According to HSE06 (relaxed in HSE06), one H sitting in an O vacancy of amorphous In-La oxide having In:La = 5:1 (remark: a learned potential made the glass; not checked against measurements) has a site-to-site standard deviation of the H incorporation energy into the vacancy from H2 gas, per H, q = 0 (empty) and q = +1 (filled), EF at the CBM of 0.30 eV and a site-to-site standard deviation of the H incorporation energy into the vacancy from H2 gas, per H, q = +2 (empty) and q = +1 (filled), EF at the CBM of 0.15 eV.

According to HSE06 (relaxed in HSE06), one H sitting in an O vacancy of amorphous In-Al oxide having In:Al = 2:1 (remark: a learned potential made the glass; not checked against measurements) has a site-to-site standard deviation of the H incorporation energy into the vacancy from H2 gas, per H, q = 0 (empty) and q = +1 (filled), EF at the CBM of 0.24 eV and a site-to-site standard deviation of the H incorporation energy into the vacancy from H2 gas, per H, q = +2 (empty) and q = +1 (filled), EF at the CBM of 0.44 eV.